crystal; space group; functional; net spin moment [μB per atom]
Cs4EuMg3F12; R-3m; PBE+U; 0.3